Simulation summary

GW (G₀W₀@PBE) run on diamond (C) finished: computed minimum direct energy gap = 7.368 eV [experiment: smallest direct gap = 7.3 eV (diamond, Γ25'v to Γ15c)]